| compound | symmetry | system | theory | remark | result |
|---|---|---|---|---|---|
| stannite Cu₂ZnSiS₄ | I4̄2m | substitutional Sb on the S site (Sb_{S}), 1 out of 16 | r²SCAN | doubtful | net spin moment of the cell 0.333 μB; largest spin moment on one atom 0.054 μB |
| monoclinic Rh1 S2 Sb3 Se6 | C2/m | - | rev-vdW-DF2 | - | formation energy -0.3 eV per atom |
| MgTe | R-3m | sheet, 4 layers | r2SCAN+D4 | - | ionization potential 5.8 eV |
| rhombohedral Cd1 Hg1 Se1 Te1 | R3m | (112̄0)-oriented surface, 4.5 Å slab | HSE06 | - | ionization potential 5.9 eV |
| triclinic Ag2 Ba1 S3 Se1 Sn1 | P1 | - | r2SCAN+SOC | - | computed widest gap near the Fermi level 0.742 eV; computed gap between filled and empty levels 0.742 eV |
| monoclinic S1 Se2 Te2 Zn5 | Cm | (0 1 0)-oriented surface, 6.1 Å slab | PBEsol | - | surface energy 0.4 J/m² |
| orthorhombic Mo1 S6 Te2 W2 Zr1 | Imm2 | - | HSE06+D3(BJ) | doubtful: it includes the strain energy of another functional's geometry | energy of mixing from W3ZrS6Te2 and Mo3ZrS6Te2 in the Imm2 structure 13.46 meV/atom |
| monoclinic Cs1 Cu2 P2 Rb3 | Pm | - | HSE06 | - | computed widest gap near the Fermi level 1.676 eV; computed gap between filled and empty levels 1.676 eV |
| monoclinic Cd1 Hg2 S3 | Cc | (0 1 0)-oriented surface, 12.4 Å slab | HSE06 | - | surface energy 0.3 J/m² |
| tetragonal Mn3 Nb1 Ta1 Ti1 | I4/mmm | - | MACE-MPA-0 (machine-learned potential) | - | volume 14 Å³ per atom |
| orthorhombic Sc2 Se2 Te1 | Immm | (1 0 0)-oriented surface, 7.8 Å slab | HSE06 | - | electron affinity 3.7 eV |
| tetragonal As1 Ba2 | I4/mmm | (1 0 0)-oriented surface, 4.9 Å slab | optB88-vdW | - | work function 2.3 eV |
| hexagonal As1 C2 Ga1 Mn4 | P6̄m2 | (112̄0)-oriented surface, 5.8 Å slab | PBEsol+DMFT | - | largest lasting moment of a d shell in the paramagnet 2.427 μB; largest instantaneous moment of a d shell 2.887 μB |
| tetragonal Fe1 Rh1 Se2 | P4̄m2 | - | r2SCAN+D3(BJ) | - | volume 19 Å³ per atom |
| trigonal Cd2 Mg1 S1 Te2 | P3m1 | (112̄0)-oriented surface, 6.6 Å slab | SG4 | - | electron affinity 3.7 eV |
| monoclinic As2 In5 N2 Sb1 | Cm | neutral In vacancy defect (Vac_{In}) (site 1 of 5), 30-atom simulation cell | PBEsol | - | density of states within about 0.4 eV of the Fermi level 0.287 states/eV per atom |